[DFT (PBEsol)] diffusion of the interstitial F along the Σ11 (113)[1-10] symmetric tilt grain boundary in fluorite CoSi2 (remark: not checked against measurements; some host atoms leave their sites in the lowest form; not relaxed in its magnetic state): migration barrier (along [1-10]) = 2.31 eV, migration barrier in the easiest direction minus the bulk's = 0.84 eV, migration barrier in the easiest direction minus the bulk's, plus the segregation energy = -0.90 eV